Crystal & Space group & Method & Total magnetic moment per atom [μ_B/atom] \\
\hline
zavaritskite (BiOF) & P4/nmm & r²SCAN & 0.00 \\
HfTiTe & P4/nmm & optB86b-vdW & 0.00 \\